DFT results

Hf2ZrNi4Si4 in Immm (temperature: 300) was studied in Boltzmann equation in r2SCAN (remark: without scattering by electrons; metallic, and in good metals electrons carry most of the heat; the lattice part leaves out scattering by electrons, so may be too high), where its lattice thermal conductivity (κ_xx + κ_yy + κ_zz)/3 at 300 K (r2SCAN, BTE) equals 13.15 W m-1 K-1, its worst-direction phonon thermal conductivity k_ph at 300 K (Boltzmann transport, r2SCAN) equals 10.53 W m-1 K-1 and its ratio of maximum to minimum directional lattice thermal conductivity at 300 K from the Boltzmann transport equation with the r2SCAN functional equals 1.41. Mg1 Ni1 Ti1 in #129 (temperature: 300) was studied in Boltzmann equation in r2SCAN (remark: without scattering by electrons; metallic, and in good metals electrons carry most of the heat; the lattice part leaves out scattering by electrons, so may be too high), where its lattice thermal conductivity (κ_xx + κ_yy + κ_zz)/3 at 300 K (r2SCAN, BTE) equals 6.09 W m-1 K-1, its worst-direction phonon thermal conductivity k_ph at 300 K (Boltzmann transport, r2SCAN) equals 2.84 W m-1 K-1 and its ratio of maximum to minimum directional lattice thermal conductivity at 300 K from the Boltzmann transport equation with the r2SCAN functional equals 2.71.